First-principles data

At the SG4 level, Ca₂Au₂AsP (P3m1, #156) (+3.6% shear strain between [0001] and [11-20]) shows a lowest optical phonon at the zone centre (negative if imaginary) of 24.35 cm⁻¹.

According to PBEsol, Ba2Mg3CdSb4 (C222) has a shear modulus (Hill average) of 17.72 GPa, a Young's modulus (Hill average) of 45.97 GPa, a highest zone-centre vibration of the computed cell of 281.4 cm⁻¹, an energy of mixing from BaMg2Sb2 and BaCd2Sb2 in the I4/mmm structure of -5.656 meV/atom, a Poisson's ratio (Hill average) of 0.297 and a longitudinal speed of sound in a polycrystal of 3.403 km/s.